- ordered AgSe<sub>0.25</sub>S<sub>0.75</sub> (Pm, #6): DFT (r2SCAN) formation energy -0.06 eV/atom
- Mg<sub>2</sub>TeO<sub>5</sub> (Cmcm, #63): HSEsol cell volume per atom 11.9 Å^3/atom
- MgBi4O8 (P-1), +2% biaxial strain in the (001) plane, other dimensions held: r2SCAN+D3(BJ)-ATM E(ε) − E(0) 8.237 meV/atom, mean in-plane stress (negative in compression) 4.175 GPa
- Zr<sub>2</sub>Al (I4/mmm, #139), cell parameters taken from Ti<sub>2</sub>Al: HISS+SOC density of electronic states g(E) within roughly 0.2 eV on either side of the Fermi level 0.385 states/eV per atom, average Fermi velocity 6.404 10⁵ m/s